Compound	Space group	Theory	Static dielectric constant
C4H6O3N2	P212121	r²SCAN+D4	3.7
BaBi2O6	P-31m	r²SCAN+rVV10	11.3